Calculated properties

CsLaZnTe3 (Cmcm), (010) surface | r2SCAN+rVV10 | ionization potential (IP): 3.36 eV